Calculated properties

ZnIn2Se4 (space group I-4), Pb substituting for In (site 2 of 2), under -1% of biaxial strain in the (001) plane, 1 in 10
functional: PBEsol
calculated max. energy gap near E_F: 0.610 eV
calculated gap between the highest occupied and lowest unoccupied levels: 0.000 eV
experiment: undoped ZnIn2Se4 (thiogallate, I-4): band gap 1.74 eV (300 K, indirect, optical)

θ-Al2Cu (space group I4/mcm), Au substituting for Cu, 1 in 8
functional: LDA
a: 5.986 Å
c-axis lattice parameter: 4.851 Å
mean dopant–neighbour distance over the 10 closest atoms: 2.601 Å
ΔV/V (per-atom volumes): 2.552 %